DFT results

DFT-PBEsol gives Nb4GaSb2 (I4/mcm) a K0 of 137 GPa.